First-principles data

crystal  space group  case  functional  result
Ca3 Ga2 O6  No. 26  -  r2SCAN  density 4.45 g/cm³; energy above competing phases 84 meV/atom; cohesive energy 5.30 eV/atom
Si4 V3 Zr2  No. 62  (3 0 1) face  r2SCAN  surface energy 2.4 J/m²
Al8 B1 In3 P12  No. 1  -  r2SCAN  volume 21 Å³ per atom
Hf3 O1  No. 167  (11-20) face  r2SCAN  work function 3.8 eV